First-principles data

With r²SCAN, we obtain for sulfur on Al sites in the IrAl(110) / Ta-terminated WC-type TaN(0001) coincidence interface (lowest-energy site, one solute atom per 1.14 nm², 9:16 surface unit cell match, twist angle 5.9°, TaN strain -0.4% and -4.2%) (remark: an idealized interface, with no sites tried inside the TaN) a shortest S-Ir distance from the solute of 2.28 angstrom, a shortest S-Ta distance from the solute of 2.33 angstrom, a shortest S-Al distance from the solute of 2.83 angstrom and a Voronoi volume of the S solute of 15.3 Å^3.
With r²SCAN, we obtain for sulfur at the coincidence-lattice interface between the (111) face of Ir and the (0001) face of Ti (minimum-energy site, one solute / 1.02 nm², 16:13 surface supercell match, θ = 13.9°, Ti strains 2.7% and 2.7%) (remark: an idealized interface, with no sites tried inside the Ti; the interface's composition is only metastable; a lower structure may exist; a lower, rearranged form isn't counted) a shortest S-Ir distance from the solute of 2.28 angstrom, a shortest S-Ti distance from the solute of 2.28 angstrom and a Voronoi volume of the S solute of 12.7 Å^3.